Simulation summary

With LAK, we obtain for Ag3 Ir1 Sc4 (R$\bar{3}$m, rhombohedral) an average DOS within approximately ±0.4 eV of the Fermi level of 0.663 states/eV per atom. With GGA-PBEsol, we obtain for B1 Ga1 Zr2 (R$\bar{3}$m, rhombohedral) an average DOS within approximately ±0.4 eV of the Fermi level of 0.541 states/eV per atom. Calculations on a neutral lanthanum monovacancy in La4 Rh3 (I$\bar{4}$3d, cubic) (simulation box of 28 atoms) with r²SCAN yield an average DOS within approximately ±0.4 eV of the Fermi level of 0.615 states/eV per atom. With r²SCAN, we obtain for W2Nb2V3CrC6 (Pm) an average DOS within approximately ±0.4 eV of the Fermi level of 0.498 states/eV per atom. With r²SCAN, we obtain for a hafnium atom occupying a niobium lattice site in Mo1 Nb1 (Pm$\bar{3}$m, cubic) (doped with 12.5% hafnium) an average DOS within approximately ±0.4 eV of the Fermi level of 0.796 states/eV per atom. Calculations on a potassium atom occupying a strontium lattice site (9-fold site) in Ag2 Sr5 Zn1 (Fmmm, orthorhombic) (1 out of 20) with TM yield an average DOS within approximately ±0.4 eV of the Fermi level of 0.782 states/eV per atom. Calculations on Al1 Au5 Mn1 (P4/mmm, tetragonal) with AM05 yield an average DOS within approximately ±0.4 eV of the Fermi level of 0.371 states/eV per atom and a max. atomic spin moment m$_{s}$ of 4.308 μ_B. With r²SCAN, we obtain for O1 Sc3 Zn1 (Pm$\bar{3}$m, cubic) an average DOS within approximately ±0.4 eV of the Fermi level of 0.438 states/eV per atom. With HSE, we obtain for C substituting for N (site 3 of 4) in Hf6ZrN7 (C2/m) (1 in 21) an average DOS within approximately ±0.4 eV of the Fermi level of 0.254 states/eV per atom. With BEEF-vdW, we obtain for IrAl2 (Cmcm) an average DOS within approximately ±0.4 eV of the Fermi level of 0.224 states/eV per atom. Calculations on a neutral aluminum monovacancy (7-fold site) in Al3 Cu2 Sr1 (Cmcm, orthorhombic) (simulation box of 24 atoms) with r²SCAN yield an average DOS within approximately ±0.4 eV of the Fermi level of 0.301 states/eV per atom. With optB88-vdW, we obtain for Pt substituting for Rh in Y3RhSi3 (P-1) (1 in 4) an average DOS within approximately ±0.4 eV of the Fermi level of 0.601 states/eV per atom. With GGA-PBEsol, we obtain for Hf1 Po1 (P6$_{3}$/mmc, hexagonal) an average DOS within approximately ±0.4 eV of the Fermi level of 0.411 states/eV per atom. Calculations on Mo1 Nb16 Rh15 (I4/mmm, tetragonal) with HSE yield an average DOS within approximately ±0.4 eV of the Fermi level of 0.708 states/eV per atom. With N12, we obtain for Cu3 Mn1 Pd4 (P4/mmm, tetragonal) (remark: not the ground state) an average DOS within approximately ±0.4 eV of the Fermi level of 0.400 states/eV per atom, a spin polarization P close to the Fermi level of 5.15 % and a max. atomic spin moment m$_{s}$ of 3.800 μ_B. With TM, we obtain for C3 Ga1 Ta4 (P6$_{3}$/mmc, hexagonal) an average DOS within approximately ±0.4 eV of the Fermi level of 0.299 states/eV per atom. With r2SCAN+SOC, we obtain for a bismuth atom occupying a niobium lattice site (site 2 of 2) in monoclinic Nb$_{6}$C$_{5}$ (1 out of 18) an average DOS within approximately ±0.4 eV of the Fermi level of 0.320 states/eV per atom. With N12, we obtain for Ga2 Sc5 Sn1 (Fmmm, orthorhombic) an average DOS within approximately ±0.4 eV of the Fermi level of 1.164 states/eV per atom. With WC, we obtain for a neutral copper monovacancy in Cu1 Ga2 V1 (P4/mmm, tetragonal) (simulation box of 32 atoms) an average DOS within approximately ±0.4 eV of the Fermi level of 0.445 states/eV per atom. Calculations on a gold atom occupying a silicon lattice site in beta1-trinickel silicide (doped with 11.1% gold) with DFT-LDA yield an average DOS within approximately ±0.4 eV of the Fermi level of 0.900 states/eV per atom. With HSE03, we obtain for an antimony atom occupying a tellurium lattice site (site 2 of 3) in Hf2 Nb1 S3 Te3 (P3m1, trigonal) (1 out of 12) an average DOS within approximately ±0.4 eV of the Fermi level of 0.387 states/eV per atom. Calculations on neutral antisite titanium on the strontium sublattice in O12 Sr4 Ta1 Ti3 (Im$\bar{3}$m, cubic) (simulation box of 40 atoms) with r2SCAN+SOC yield an average DOS within approximately ±0.4 eV of the Fermi level of 0.336 states/eV per atom. With SOGGA, we obtain for a neutral C interstitial in ZrRh2Cu (P4/mmm) (32-atom cell) an average DOS within approximately ±0.4 eV of the Fermi level of 0.434 states/eV per atom. With r²SCAN, we obtain for Co1 Ni1 Pt1 Si3 (Pm, monoclinic) an average DOS within approximately ±0.4 eV of the Fermi level of 0.244 states/eV per atom and an energy relative to the composition-weighted average of CoNi$_{2}$Si$_{3}$ and CoPt$_{2}$Si$_{3}$ in their P21/m forms of 11.25 meV/atom. With r2SCAN+SOC, we obtain for Ag1 Mg2 Y1 (Cmcm, orthorhombic) an average DOS within approximately ±0.4 eV of the Fermi level of 0.589 states/eV per atom. With r²SCAN, we obtain for Ge1 Si10 Sn3 (Cm, monoclinic) an average DOS within approximately ±0.4 eV of the Fermi level of 0.084 states/eV per atom. Calculations on Ni4 O8 Sr1 (R$\bar{3}$m, rhombohedral) with AM05 yield an average DOS within approximately ±0.4 eV of the Fermi level of 0.687 states/eV per atom, a spin polarization P close to the Fermi level of 41.82 % and a max. atomic spin moment m$_{s}$ of 0.873 μ_B. With r²SCAN, we obtain for a niobium atom occupying a uranium lattice site in Ga1 Pd2 U1 (Pnma, orthorhombic) (doped with 25% niobium) an average DOS within approximately ±0.4 eV of the Fermi level of 0.813 states/eV per atom, a spin polarization P close to the Fermi level of 35.38 %, a total spin moment per cell of 7.815 μ_B and a max. atomic spin moment m$_{s}$ of 2.493 μ_B. Calculations on Co6 Ge5 Mn6 W1 (P$\bar{6}$2m, hexagonal) (intermediate defect pair) with BEEF-vdW yield an average DOS within approximately ±0.4 eV of the Fermi level of 0.891 states/eV per atom, a spin polarization P close to the Fermi level of -16.15 % and a max. atomic spin moment m$_{s}$ of 2.705 μ_B. Calculations on Co2 Si2 W1 (Fmmm, orthorhombic) with WC yield an average DOS within approximately ±0.4 eV of the Fermi level of 0.757 states/eV per atom. With GGA-PBEsol, we obtain for a cadmium atom occupying an indium lattice site in ordered LaPd$_{2}$In$_{0.5}$Al$_{0.5}$ (P$\bar{3}$m1, trigonal) (1 out of 4) an average DOS within approximately ±0.4 eV of the Fermi level of 0.523 states/eV per atom. With DFT-LDA, we obtain for C2 Ga1 Ge1 Ta4 (P$\bar{6}$m2, hexagonal) an average DOS within approximately ±0.4 eV of the Fermi level of 0.394 states/eV per atom.